Computed values

1. YSc₃Pd₄ (P4/mmm): HSE06 (remark: doubtful: it includes the strain energy of another functional's geometry) E_f -1.03 eV/atom
2. Hf2WAl3 (R-3m): PBEsol elastic modulus C33 286.4 GPa, elastic modulus C44 110.3 GPa, direction-averaged Drude plasma frequency 3.775 eV, in-plane Drude plasma frequency 3.156 eV, ωp ∥ c 4.778 eV, (ρλ)_avg over directions 14.33 10⁻¹⁶ Ω m²
3. LiScC (F4̄3m): SCAN mh* (harmonic average over directions) 0.999 mₑ
4. Cu2Si (R-3m): MACE-MPA-0 (machine-learned potential) elastic modulus C11 149.6 GPa, elastic modulus C12 130.9 GPa, elastic modulus C13 70.33 GPa, elastic modulus C33 197.0 GPa, elastic modulus C44 15.21 GPa
5. CoNiZn₂ (P4/mmm): PBEsol+SOC net magnetic moment μ 0.24 μB per atom
6. SrPtGe₃ (I4mm): LDA electronic DOS in a window of about ±0.2 eV centered on the Fermi energy 0.318 states/eV per atom
7. PdSb₂ (Pnnm), +1.2% axial strain in the [010] direction: PBEsol min. optical phonon freq. at Γ (imag. as negative) 68.92 cm-1
8. CsLiPdF₆ (P312): PBEsol static relative permittivity 5.5
9. MoPt2 (Immm), -1.6% biaxial strain in the (100) plane: OFR2 electronic DOS in a window of about ±0.2 eV centered on the Fermi energy 0.611 states/eV per atom, mean magnitude of the group velocity on the Fermi surface 5.259 10⁵ m/s, E_strain 14.00 meV atom⁻¹, average in-plane stress (σxx + σyy)/2 (tensile > 0) -9.355 GPa
10. Ni₃SnN (Pm3̄m), biaxially strained by -1.5% in the (111) plane: BLYP electronic DOS in a window of about ±0.2 eV centered on the Fermi energy 0.853 states/eV per atom, E_strain 1.842 meV atom⁻¹, average in-plane stress (σxx + σyy)/2 (tensile > 0) -1.596 GPa
11. ScPtCu (Cmcm): r2SCAN ρ(300 K) 22.0 μΩ cm
12. ordered Hg₀.₂₅Zn₀.₇₅S₀.₅Se₀.₅ (Cmm2): MACE-MPA-0 (machine-learned potential) Hill-averaged shear modulus GH 23.20 GPa, Young's modulus E in the Hill approximation 61.25 GPa, isotropic Poisson ratio (VRH) 0.320, longitudinal sound velocity vl (polycrystalline) 4.008 km s⁻¹, vt (polycrystal) 2.062 km s⁻¹, θD from elastic constants 239.9 K